Simulation summary

When the band of the rock of NH2 bonded to N (mixed with the bend of NH bonded to Mo and N; one mode per cell) at the reacting site after the step O-MoCl4* + N2H4 → O-MoCl3(NHNH2)* + HCl (earlier: MoCl5 binds at O-H and loses Cl as HCl) on Q³ α-cristobalite SiO2(101) surface (4.9 SiOH nm⁻²) (1.6 nm² surface cell) is calculated with PBEsol (remark: not checked against measurements; the product may have lower forms), the IIR per cell (E ⊥ surface) is 0.6 km/mol.